Task: estimate the PBE0-D3(BJ) result for gaseous Mg(guan)2 (guan: N,N'-diisopropyl-2-dimethylamidoguanidinato).
Answer: Mg-N internuclear separation (center-ligand) 2.049 Å, q_IAO of the central Mg 1.57 e and Bader partial charge on the Mg centre 1.71 e